transition-state theory on rev-vdW-DF2//r2SCAN+rVV10 gives the reaction O-H* + Ru(PhEt)(Et-chd) → O-Ru(Et-chd)(PhEt·H)* (Ru(PhEt)(Et-chd) = (1-ethyl-1,4-cyclohexadiene)(ethylbenzene)ruthenium) on α-cristobalite SiO2(101) with 4.9 single silanols per nm² (1.63 nm² cell, gas at 10 Pa) (remark: this method missed its lab check on sticking probabilities; a lower path may exist; with estimated vibrations) a base-10 logarithm of the unimolecular rate constant from the adsorbed state in s⁻¹ at 250 °C of -4.1.